formula	symmetry	case	theory	remark	result
amorphous In-Ga oxide (In:Ga = 1:1)	-	O atom (bonded to 3 Ga; to 2 In and 2 Ga without the defect; 1.57 Å from the defect) at an O vacancy (charge +2; the missing O was bonded to 1 In and 2 Ga; nearest metals In at 2.1 Å, Ga at 2.2 Å, Ga at 2.3 Å, Ga at 2.7 Å and Ga at 3.2 Å)	HSE06 on r2SCAN geometries	such values missed their lab check; a learned potential made the glass; includes a lasting rearrangement of the glass; the sign means little, as η is near 1	C_Q(¹⁷O) -4.22 MHz
Zr₅Ge₃	P6₃/mcm, No. 193	r2SCAN-optimized geometry	GGA-PBEsol	-	Sharvin conductance per unit area through the (0001) plane 0.353 ×10¹⁵ S/m²; Sharvin conductance per unit area through the (101̄0) plane 0.238 ×10¹⁵ S/m²; Sharvin conductance per unit area through the (112̄0) plane 0.240 ×10¹⁵ S/m²; Sharvin conductance per unit area through the (101̄1) plane 0.329 ×10¹⁵ S/m²
vapor-phase conversion of SiHCl₃ and AlI₃ into SiCl₃I and AlHI₂ by exchange of ligands	-	-	transition-state theory with Eckart tunneling on ωB97M-V//ωB97X-D3(BJ)	not checked against measurements	high-pressure-limit log₁₀(reaction efficiency per collision) at 100 °C -19.0; high-pressure-limit log₁₀(reaction efficiency per collision) at 200 °C -16.2; high-pressure-limit log₁₀(reaction efficiency per collision) at 300 °C -14.5; high-pressure-limit log₁₀(reaction efficiency per collision) at 400 °C -13.2
bilayer of α-In2Se3-type In2S3 (fourfold side up) on α-In2Se3-type In2S3 (fourfold side down) sliding from AbBcA BaCcB to AbBcA CbAaC stacking	-	sites labeled bottom to top, uppercase for anions and lowercase for cations	r2SCAN+rVV10	not checked against measurements; a layer's own planes slip at some shifts, so it may keep its form only by symmetry	shear DW energy (FK model) 0.766 eV/nm; tensile-type domain boundary energy (Frenkel-Kontorova) 1.371 eV/nm; tensile domain wall width (Frenkel-Kontorova model) 6.40 nm
amorphous In-Ga-Zn oxide (In:Ga:Zn = 4:2:3)	-	O atom (neighbours Zn at 1.90 Å (which has 4 O), Zn at 1.95 Å (4 O), In at 2.20 Å (5 O), In at 2.32 Å (6 O); 2.52 Å from the defect) at an O vacancy holding one H (charge -1; as H on metal; the missing O was bonded to 1 In, 1 Ga and 2 Zn; nearest metals In at 1.4 Å, In at 2.1 Å, In at 2.1 Å, Zn at 3.0 Å and Ga at 3.4 Å)	HSE06 ΔSCF on r2SCAN geometries	not checked against measurements; a learned potential made the glass; metals trap two of the electrons, and in HSE06 such forms are almost never as stable as charge +1; without the cell's charged background, about 0.2 eV higher per unit of positive charge	ΔBE(O 1s) relative to the O mean in the defect-free film -0.69 eV
0.5 ML O(3-fold hollow)/Mo(110)-(2×1)	-	C atom (bonded to 3 H and N; one of 2 alike) of intact adsorbed HNMe2, 0.89 nm⁻² coverage	PBEsol ΔSCF on r2SCAN+rVV10 geometries	its lab check passed, but had no case like this	C 1s XPS peak position on a Fermi-referenced binding-energy scale calibrated with one measured line 285.65 eV
amorphous In-Ga-Zn-O (In:Ga:Zn = 1:2:1)	-	In atom (neighbours O at 2.13, 2.15, 2.16, 2.19, 2.20 and 2.26 Å; nearest metal Zn at 2.90 Å; 5.13 Å from the defect) at an O vacancy holding one H (charge 0; as H on metal; the missing O was bonded to 1 In and 2 Ga; nearest metals In at 1.5 Å, Ga at 1.8 Å, Zn at 2.3 Å, Ga at 2.8 Å and Zn at 3.7 Å)	HSE06 on r2SCAN geometries	a learned potential made the glass; this form is never the stable one in HSE06	s-projected atomic spin population (PAW sphere) 0.001 electrons; p-orbital spin population in the atom's PAW sphere 0.001 electrons; on-site d spin population (PAW sphere) 0.001 electrons
InGaZnO₄ (amorphous)	-	O atom (bonded to 1 In, 2 Ga and 1 Zn; 3.63 Å from the defect) at interstitial H (charge -1; as a hydroxyl; nearest metals Zn at 2.4 Å, Ga at 2.7 Å, In at 2.8 Å, In at 2.9 Å and Zn at 3.3 Å)	HSE06 on r2SCAN geometries	such values missed their lab check; a learned potential made the glass; metals trap two of the electrons, and in HSE06 such forms are almost never as stable as charge +1; includes a lasting rearrangement of the glass	C_Q(¹⁷O) 2.57 MHz
gas-phase dissociative ionization e⁻ + SnMe3(CF3) → SnMe2(CF3) + CH3⁺ + 2 e⁻	-	-	r2SCAN-D4//ωB97X-D3(BJ)	not checked against measurements	thermodynamic threshold (T = 0 K) 12.85 eV
La3Pt4	R-3	r2SCAN structure	HSE06 + Boltzmann transport with a constant mean free path	not checked against measurements	Δρ⊥/ρ0 (orbital, averaged over three axes, Bλ = 100 T·nm) 3.0 %; Δρ⊥/ρ0 (orbital, averaged over three axes, Bλ = 1000 T·nm) 80 %; orbital contribution to the longitudinal magnetoresistance at Bλ = 100 T nm, averaged over x, y and z 1.8 %; orbital contribution to the longitudinal magnetoresistance at Bλ = 1000 T nm, averaged over x, y and z 36 %
gaseous HO2	-	name: hydroperoxyl radical	CCSD(T)//ωB97X-D3(BJ)	-	adiabatic ionization energy 11.30 eV; adiabatic EA 1.03 eV
OH-terminated α-cristobalite SiO₂(101), 4.9 single SiOH/nm²	-	reaction O-GaMe2* + H2O + H2O → O-GaMe(OH)* + CH4 + H2O (co-reactant's ligand exchange; following O-H* + GaMe3 → O-GaMe2* + CH4; the grafted Ga is bonded to one O and one OH of the surface), 1.63 nm² supercell	RPBE//r2SCAN+rVV10	r2SCAN+rVV10 missed its lab check on barriers	ΔE‡ (from the adsorbed state) 1.19 eV; ETS relative to separated reactants 0.30 eV; backward barrier from the adsorbed products 1.75 eV